Q: What does LAK on r²SCAN geometries give for an In atom (bonded to 6 O; to 5 O without the defect; 2.98 Å from the defect) at interstitial H (charge +1; as a hydroxyl; nearest metals Zn at 2.3 Å, In at 2.6 Å, In at 2.6 Å, Zn at 2.6 Å and In at 3.0 Å) in a-In–Ga–Zn–O with cation ratio In:Ga:Zn = 4:2:3 (remark: such values missed their lab check, which had only other elements; a learned potential made the glass; the structure isn't a minimum in HSE06; includes a lasting rearrangement of the glass)?
A: The ¹¹⁵In quadrupolar coupling constant C_Q is 311 MHz.

Q: What does PBEsol (partly with r²SCAN force constants) + T-matrix and Boltzmann transport give for V on Al's site in zinc-blende AlAs (F-43m) (neutral, 2 unpaired electrons) (remark: the same calculation in r2SCAN missed its lab check; leaves out scattering by the defect's spin or reorientation)?
A: The number density of defects degrading the 300 K lattice thermal conductivity by 10% is 1.5e+19 cm⁻³ and the number density of defects degrading the 300 K lattice thermal conductivity by 50% is 2.1e+20 cm⁻³.

Task: estimate the RPBE on rescaled PBEsol geometries result for the step running along the [010] direction on the (100) facet of Al (Fm-3m, No. 225) (no reconstruction, monolayer-high, from the (401) vicinal surface with 8.0 Å wide terraces) (remark: rough, as it depends on the slab's thickness; such dipoles came out smaller than the few measured ones).
Answer: step dipole per period along the edge (positive values lower the work function) 0.042 D

Task: estimate the DFT-r2SCAN result for N on O's site next to a vacancy of O in α-Al2O3 (R-3c) (charge +3).
Answer: avg. Bader charge (2 Al sites, 3.1 Å from defect center) 2.48 e and avg. Bader charge (4 O sites, 3.5 Å from defect center) -1.67 e